wurtzite AlN, point defect Au_Al, charge -1, spin 1/2, about C3v symmetry, nucleus: Al with 4 N at 1.89 to 1.91 Å, 4.96 Å from the atom with the most spin / DD-PBE0 on HSE06 geometries (remark: the isotropic part lacks core polarization) / isotropic component of the aluminum-27 hyperfine interaction 11.7 MHz / ²⁷Al anisotropic hyperfine constant b (A∥ = a + 2b) 1.50 MHz
alpha-Al₂O₃, point defect Li_Al, charge -1, spin 1/2, about C1 symmetry, nucleus: Al with 6 O at 1.86 to 1.95 Å, 1.92 Å from the atom with the most spin / DD-PBE0 on HSE06 geometries (remark: the isotropic part lacks core polarization) / isotropic component of the aluminum-27 hyperfine interaction -17.5 MHz / ²⁷Al anisotropic hyperfine constant b (A∥ = a + 2b) 1.09 MHz